PBEsol predicts that Mn3NiN [Pm-3m] has a spin polarization near EF of 4.17 % and a max. atomic spin moment ms of 1.827 μB. PBEsol gives PtGeSeTe [R3m] an atomic volume of 21 Å³/atom. r²SCAN+rVV10 gives Ga3Al4NAs6 [R3m] (remark: doubtful: it includes the strain energy of another functional's geometry) an enthalpy of formation of -0.4 eV/atom. PBE predicts that C14 Laves phase NbFe2 (+1.5% shear strain between [0001] and [1-100]) has a density of electronic states g(E) within roughly 0.4 eV on either side of the Fermi level of 1.365 states/eV per atom, a spin polarization near EF of -5.48 %, a max. atomic spin moment ms of 1.398 μB, an E_strained − E_unstrained of 0.701 meV atom⁻¹ and a τ of 1.155 GPa. revTPSS gives AlB2N3 [Cmcm] (at 2 GPa) a calculated VBM–CBM gap of 2.7 eV. optB88-vdW predicts that W2TaReS8 [P-6m2] has a magnetization M of 0.0 μB per atom. r²SCAN+rVV10 predicts that AgCrTe2 [R3m] (+3% biaxial strain in the (0001) plane, other dimensions held) has a magnetization M of 0.8 μB per atom. PBE predicts that PbCaRu2O6 [I-42m] has an atomic volume of 12 Å³/atom. PBE gives ZnSiN2 [R3m] (remark: without LO-TO splitting) a highest-frequency Γ mode without LO–TO splitting of 985 cm^-1. PBEsol gives GeSiO4 [I-4] (+2% uniaxial strain along [001], other dimensions held) a calculated VBM–CBM gap of 4.7 eV. PBEsol predicts that Mg3Cd4SeTe6 [Cm] (-2% biaxial strain in the (001) plane) has an atomic volume of 32 Å³/atom. PET-MAD-S 1.6 (machine-learned potential) predicts that Li5NaCl6 [C2/m] has a softest optical mode frequency at q = 0 (negative if unstable) of 84.48 cm^-1.